Computed values

AlAs (aluminum arsenide), O_As, charge -1, atom: Al with 1 O at 1.98 Å, 3 As at 2.62 to 2.86 Å and 1 Al at 2.75 Å, 2.0 Å from the defect by HSE06 ΔSCF on r2SCAN geometries (remark: such values missed their lab check, which had only other elements) => Al 2p core-level binding energy shift from the defect-free crystal 0.12 eV
Fe₂O₃(011̄2) (α phase, bare surface), reaction Fe* + Al(CH3)3(g) → [1 Al in Fe's place]* + Fe(CH3)3(g) at a top Fe atom (originally bonded to 5 O), surface unit cell of 1.35 nm² by rev-vdW-DF2//r2SCAN+rVV10 (remark: not checked against measurements) => conversion energy ΔE_conv -0.12 eV
CH₂CH(a) → CH₂C(a) + H(a) on Al₃Sc(111)-Al/Sc by harmonic transition-state theory on RPBE//rev-vdW-DF2 => base-10 logarithm of the forward reaction rate constant in s⁻¹ at 200 °C 4.7, base-10 logarithm of the forward reaction rate constant in s⁻¹ at 300 °C 6.3, base-10 logarithm of the forward reaction rate constant in s⁻¹ at 400 °C 7.4, log10 of the site-normalized backward rate constant in s⁻¹ at unit coverages, 300 °C 3.9
NH3 adsorbed on bare tetragonal SrTiO3(001), SrO-ended, coverage 0.83 per nm², intact by HSE06-D3//r2SCAN+rVV10 (remark: the real surface's reconstruction is left out) => binding energy to the surface (negative if bound) -0.78 eV
the reaction RhCl(CO)2* → RhCl(CO)* + CO* on Rh(111) precovered with 23.8 B per nm², 1.01 nm² cell by harmonic transition-state theory on rev-vdW-DF2 (remark: this method missed its lab check on clean surfaces' barriers; the surface itself rearranges; an adsorbed state may be short-lived; it may split as it lands; the layer has a lower arrangement that the search missed; the barrier may be too high, as the path starts above the reactants' lowest state; the layer rearranges into a lower form than its reference; may be too fast, as any rise to the separated fragments isn't counted) => base-10 logarithm of the forward reaction rate constant in s⁻¹ at 200 °C 3.9, base-10 logarithm of the forward reaction rate constant in s⁻¹ at 300 °C 5.4, base-10 logarithm of the forward reaction rate constant in s⁻¹ at 400 °C 6.5
ferroelectric orthorhombic ZrO₂, Pb_Zr by r2SCAN with HSE06 band edges => ZPL for capture of a valence-band hole (initial charge state -2) 2.82 eV, reorganization energy for hole capture by the q = -2 defect 0.82 eV, mean phonon energy ħω for hole capture at q = -2 62 meV, lower bound to the Huang-Rhys S factor for hole capture at a centre in charge state -2 13.1, classical barrier for nonradiative hole capture in charge state -2 1.22 eV, luminescence band width at 300 K for capture of a hole by the defect with charge -2 0.58 eV
Rh_2 on F-terminated Si(100)-(2×1), one F per dimer atom, most stable structure found, including reactions with the surface by HSE06+D3(BJ)//r2SCAN+rVV10 (remark: the same calculation in r2SCAN+rVV10 missed its lab check; an atom lies within the surface; it reacts with the surface, and a lower structure may well be missing) => energy gain per atom on clustering of isolated adatoms (positive if clustering is favourable) 0.27 eV, average binding energy per atom of the supported cluster, free-atom reference (positive = bound) 4.73 eV
alpha-Al₂O₃ in No. 167, Sb_Al, charge -3, spin 1/2, about C1 symmetry, nucleus: O with 3 Al at 1.80 to 1.86 Å and 1 Sb at 2.12 Å, 2.12 Å from the atom with the most spin by hybrid DFT (HSE06) (remark: this charge is never the stable one) => ¹⁷O hyperfine coupling (Axx + Ayy + Azz)/3 -63.0 MHz, ¹⁷O dipolar hyperfine coupling T (A∥ = a_iso + 2T) -10.8 MHz, e²qQ/h for ¹⁷O -1.85 MHz, asymmetry parameter η 0.55, site spin magnetisation (Voronoi-cell integration) 0.078 electrons, s contribution to the site's PAW-sphere spin magnetisation 0.007 electrons
gas-phase abstraction reaction of H atoms with Nb(CH₃)₃Cl₂ to give Nb(CH₃)₃Cl and HCl by PBE0-D3(BJ)//ωB97X-D3(BJ) (remark: the same calculation in ωB97M-V missed its lab check on transition metals' reaction enthalpies) => enthalpy change of the reaction at 298 K -50.9 kJ mol⁻¹
cubic diamond (C), H_C, defect charge +1, H relaxes away from the ideal site by hybrid DFT (HSE06) (remark: from a small supercell, whose images affect the defect strongly) => minimum principal value of the onsite force-constant tensor Φii of the hydrogen atom 6.6 eV/Å², on-site force constant of H along the intermediate principal axis 6.6 eV/Å², on-site spring constant k_max of hydrogen in the direction of greatest stiffness 41.1 eV/Å²
rutile-phase TiO₂ containing 1 Al in place of Ti and 1 F in place of O per 8 formula units, lowest-energy config. found, (101) film strained to match RuO₂, s.g. P1, ideal rutile axes, monodomain, 0 K, const. strain by DFT-PBEsol (remark: the same calculation in r2SCAN+rVV10 missed its lab check; for one orientation of the dopants; undoped rutile TiO2 comes out much too soft) => average static dielectric constant 99.6, through-thickness static relative permittivity 121, zero-frequency relative permittivity along a 88.7, static permittivity in the b direction 74.7, total (ionic + electronic) dielectric constant in the c direction 135
Ca-doped polar orthorhombic HfO₂ (Pca2₁) with Ca on 3.12% of cation sites and charge-compensating vacancies on 1.56% of O sites, (111) film, +2% biaxial strain, Hf₃₁CaO₆₃ SQS cell, homogeneous polarization switching via the tetragonal phase by r2SCAN+rVV10 (remark: this method missed its lab check; the tetragonal structure is no minimum here, so the path may pass by others; real films switch at far lower fields) => intrinsic coercive field from max. dE/dP along the path, forward switching 12.1 MV/cm, intrinsic coercive field for backward switching, from the steepest slope of the energy path 9.1 MV/cm